When O-vacancy defect in a-In-Ga-Zn-O of metal composition In:Ga:Zn = 2:1:1 (atomic) is calculated with HSE06 (relaxed in HSE06) (remark: a learned potential made the glass; not checked against measurements), the standard deviation over samples of the long-range migration barrier from the deepest site (charge +2) is 0.21 eV.
We ran r2SCAN on a Ga atom (bonded to 5 O; 2.51 Å from the defect) at an O vacancy holding two H (charge +2; as one H on metal and a hydroxyl; the missing O was bonded to 2 In and 1 Zn; nearest metals In at 2.0 Å, In at 2.3 Å, Zn at 2.7 Å, Ga at 3.4 Å and Ga at 3.6 Å) in amorphous-phase InGaZnO4 (remark: such values missed their lab check; a learned potential made the glass; the structure isn't a minimum in HSE06) and found that its quadrupole coupling C_Q of ⁷¹Ga is 8.8 MHz and its field-gradient asymmetry η is 0.63.
We ran RPBE//PBE0-D3(BJ) on the gas-phase reaction Co(iPr-amd)2 → CoH(iPr-amd) + CH3CH(CH3)NC(CH3)NC(CH3)CH3 (iPr-amd: N,N'-diisopropylacetamidinate) (remark: the same calculation in ωB97M-V missed its lab check on main-group barriers; the saddle lies below the separated products) and found that its activation enthalpy at 298 K (one step) is 159.3 kJ/mol.
When C2H4(ads) on CH3C-precovered Rh(111) with a CH3C areal density of 6.0 × 10^14 cm⁻² (1.01 nm² cell) is calculated with rev-vdW-DF2 (remark: this method missed its lab check on clean surfaces), the adsorption energy (negative if bound) is -0.92 eV and the change in adsorption energy from the clean surface (positive if weaker) is 0.34 eV.
We ran r2SCAN on an extra F atom in amorphous WSi2 (mean over cells) (remark: not checked against measurements; a cell of the glass isn't fully settled; an unconverged hop may be higher; a learned potential made the glass) and found that its zero-point correction to the activation energy of permeation (from F2 gas) is 0.01 eV.
When a Hf atom (in C8H21HfN2O; bonded to O and 2 N, and to 2 O of the surface) of the adsorbed product of the step O-Hf(NEt2)3* + H2O → O-Hf(NEt2)2(OH)* + HNEt2 (earlier: Hf(NEt2)4 binds at O-H and loses NEt2 as HNEt2) on α-cristobalite SiO2(101) with 4.9 Q³ silanols/nm² (coverage 0.61 per nm²) is calculated with r2SCAN+rVV10 (remark: the product may have lower forms), the bond length Hf-O is 2.01 Å, the shortest bond length Hf-N is 2.01 Å, the longest bond length Hf-N is 2.04 Å, the shortest bond length Hf-O (to the surface) is 1.98 Å, the longest bond length Hf-O (to the surface) is 2.54 Å and the height above the adsorbate-free surface's top heavy atom is 1.4 Å.
We ran PBEsol on polar orthorhombic (space group No. 29) ZrO2 with Ge on 6.25% of cation sites, the dopants arranged to fill adjacent cation planes normal to c in turn (stress-free, Zr30Ge2O64 cell, uniform polarization reversal with the polar and spacer layers swapping roles) (remark: the same calculation in r2SCAN+rVV10 missed its lab check; real films switch at far lower fields) and found that its intrinsic coercive field from the path's steepest slope (forward) is 5.1 MV/cm and its intrinsic coercive field from the path's steepest slope (backward) is 7.7 MV/cm.
When the Si–Br bond in gas-phase SiBr is calculated with r2SCAN-D4//ωB97X-D3(BJ) (remark: not checked against measurements), the bond dissociation energy at 0 K is 3.84 eV.
We ran transition-state theory on r2SCAN+rVV10 on tetraisopropoxohafnium adsorbed on amorphous MoO3 surface bearing 4.1 OH groups per square nanometer, a model of the native oxide on Mo metal (1.46 nm² cell, gas at 10 Pa) (remark: not checked against measurements; includes a rearrangement of the surface; one patch of a glass that a learned potential made) and found that its log10 of the equilibrium fractional coverage by the intact molecule, ignoring reactions (250 °C) is -0.1.
We ran RPA@r2SCAN on r2SCAN+rVV10 geometries on monoclinic P21/c ZrO2 (clamped to the polar phase's (001) plane at +1% biaxial strain, in its own lowest orientation) (remark: not checked against measurements) and found that its energy relative to the polar Pca21 film is -39.3 meV per formula unit.
When the neutral hydrolysis of the SiF2-Si backbond in water on an edge of the H-capped Si10 cage model of Si(100) (3 further explicit waters, in pure water, associative path) is calculated with LC-ωPBE-D3(BJ)/SMD//B3LYP-D4 (remark: this method missed its lab check), the Gibbs energy of the product complex relative to the separated reactants (25 °C) is -65.6 kJ/mol.
We ran LDA on non-polar orthorhombic (Pbcn) HfO2 with Te on 3.12% of the cation sites (stress-free, one quasi-random Hf31TeO64 cell) (remark: not checked against measurements) and found that its energy relative to the polar Pca21 phase is 123.0 meV per formula unit.
We ran ωB97M-V/SMD//B3LYP-D4 on the aqueous cleavage of the Ga-O bond of Ga(OH)2(H2O)-OZn(OH)(H2O)2 (a cluster model of an oxide of In, Ga, Zn or Sn, such as IGZO or ITO) by oxalic acid (3 further explicit waters, etchant at 1 mol/L, a path on which the metal first binds the new group) (remark: this method missed its lab check; no saddle was found, so a constrained structure stands in for it; includes the metal's uptake of water; the metal may hold too few waters; forms with a further bridge, which can be much lower, were left out) and found that its Gibbs energy of the second transition state relative to the separated reactants (Ga-O forms, 25 °C) is -34.8 kJ/mol and its Gibbs energy of the fourth transition state relative to the separated reactants (Ga-O breaks, 25 °C) is -25.3 kJ/mol.
We ran transition-state theory on r2SCAN+rVV10 on MoO2Cl2 adsorbed on a full inhibitor layer of butylphosphonic acid (bound by BuPO3H2 + H* → PC4H10O3* + H2; 5.1 per nm²), less one molecule per cell, on Si(100)-(2×1):H with one H per dimer atom (1.18 nm² cell, gas at 10 Pa) (remark: not checked against measurements; with estimated vibrations) and found that its log10 of the equilibrium fractional coverage by the intact molecule, ignoring reactions (400 °C) is -7.0.
When gaseous GeCl3(OSiMe3) (name: trichloro(trimethylsiloxy)germane) is calculated with ωB97M-V//ωB97X-D3(BJ) (remark: not checked against measurements), the vertical ionization energy is 10.49 eV, the adiabatic ionization energy is 9.46 eV, the vertical electron affinity is 0.09 eV, the adiabatic electron affinity is 1.67 eV and the anion vertical detachment energy is 3.49 eV.
When the reaction GaMe3 → GaMe2* + Me* (GaMe3 = trimethylgallium) on a-Al2O3 with a surface OH coverage of 7.2 per nm² (1.11 nm² cell, gas at 10 Pa) is calculated with transition-state theory on rev-vdW-DF2//r2SCAN+rVV10 (remark: this method missed its lab check on sticking probabilities; includes a surface proton's move; one patch of a glass that a learned potential made; other bonds change too; the product can fall back, so it assumes a further step that takes 1 s; the slab has a lower form; with estimated vibrations), the log10 of the net rate per site in s⁻¹, ignoring competing reactions (150 °C) is -8.5, the log10 of the net rate per site in s⁻¹, ignoring competing reactions (250 °C) is -9.6, the log10 of the net rate per site in s⁻¹, ignoring competing reactions (350 °C) is -10.4 and the log10 of the net rate per site in s⁻¹, ignoring competing reactions (450 °C) is -10.9.
We ran transition-state theory on r2SCAN+rVV10 on one Kr atom in borophosphosilicate glass (Si28B6P4O75, B:P:Si = 3:2:14) (at one cell's bottleneck, in a ring of 7 Si, 1 B and 8 O atoms, centred 1.66 Å from the nearest atom of the undisturbed glass, closest contact Kr to B 2.58 Å) (remark: not checked against measurements; the glass is a bond-switching model; uncertain by an order of magnitude or more; a real film may be far more permeable) and found that its log10 of the permeability in mol/(m s Pa) (that cell's, dilute gas, 25 °C) is -53.9, its log10 of the permeability in mol/(m s Pa) (that cell's, dilute gas, 200 °C) is -39.3, its log10 of the permeability in mol/(m s Pa) (that cell's, dilute gas, 400 °C) is -31.9 and its log10 of the permeability in mol/(m s Pa) (that cell's, dilute gas, 900 °C) is -24.3.
We ran HSE06 on r2SCAN geometries on an O atom (bonded to 1 In and 3 Zn; to 2 In and 2 Zn without the defect; 3.83 Å from the defect) at an O vacancy holding two H (charge 0; as two H on metals; the missing O was bonded to 1 In and 3 Zn; nearest metals Zn at 1.8 Å, In at 2.1 Å, Zn at 2.1 Å, Zn at 2.6 Å and Zn at 3.5 Å) in amorphous In-Ga-Zn oxide (In:Ga:Zn = 1:1:2) (remark: such values missed their lab check; a learned potential made the glass) and found that its quadrupole coupling C_Q of ¹⁷O is -2.26 MHz.
We ran PBEsol on polar orthorhombic (Pca21) ZrO2 with Ga on 6.25% of the cation sites and compensating vacancies on 1.56% of the O sites (stress-free, one quasi-random Zr30Ga2O63 cell, single domain, axis 1 the long one and 3 along the polarization as counted from fluorite) (remark: not checked against measurements) and found that its elastic constant C11 is 313 GPa, its elastic constant C22 is 366 GPa, its elastic constant C33 is 372 GPa, its elastic constant C23 is 127 GPa, its elastic constant C13 is 102 GPa and its elastic constant C12 is 128 GPa.
When Zn_Si in zinc blende Si0.5Ge0.5 (an ordered alloy, in its lowest form at each charge) is calculated with DD-r2SCAN (remark: not checked against measurements), the lowest principal value of the elastic dipole (positive if it expands the crystal) (charge -1, Fermi level at the valence band top) is -3.5 eV, the middle principal value of the elastic dipole (positive if it expands the crystal) (charge -1, Fermi level at the valence band top) is 4.0 eV and the highest principal value of the elastic dipole (positive if it expands the crystal) (charge -1, Fermi level at the valence band top) is 4.0 eV.
When a regular B-N bond near the interface of h-BN on monolayer WSe2 (1.9 Å into the h-BN from interface 1, total charge 0, reaction: among the atoms of B-N + H2, a step that breaks H-H and forms B-H and N-H) is calculated with r2SCAN+rVV10 (remark: one path at one site in one model; a more direct path may be much lower; may include a change elsewhere in the stack; not checked against measurements), the forward barrier is 1.83 eV and the reverse barrier is 0.49 eV.
When the reaction PH3(g) → PH2* + H* (dissociative adsorption; PH2 goes to the Si atom and H to the C atom) at two bonded surface atoms (bare Si and bare C) on 4H-SiC(11-20) that is otherwise covered with H (1.07 nm² cell) is calculated with ωB97M-V//r2SCAN+rVV10 (remark: not checked against measurements), the adsorption energy before reaction (negative if bound) is -0.87 eV and the reaction energy (from the separated reactants to the product) is -3.11 eV.
We ran HSE06 on Mg_Ti in rutile (titania) (charge -1, spin 1/2, about Cs symmetry, nucleus: Ti with 6 O at 1.84 to 2.08 Å, 2.08 Å from the atom with the most spin) (remark: this charge is never the stable one) and found that its isotropic ⁴⁷Ti hyperfine coupling a is 3.50 MHz, its axial ⁴⁷Ti hyperfine coupling b (A∥ = a + 2b) is -0.18 MHz, its quadrupole coupling eQVzz/h of ⁴⁷Ti is -20.6 MHz, its field-gradient asymmetry η is 0.04, its net spin on the atom (in its Voronoi cell) is -0.019 electrons and its net s spin on the atom (in its PAW sphere) is -0.001 electrons.
When gaseous TiCl(OH)2 (name: chlorodihydroxotitanium) is calculated with PBE0-D3(BJ)//ωB97X-D3(BJ) (remark: not checked against measurements), the vertical ionization energy is 8.27 eV, the adiabatic ionization energy is 7.94 eV and the vertical electron affinity is 0.25 eV.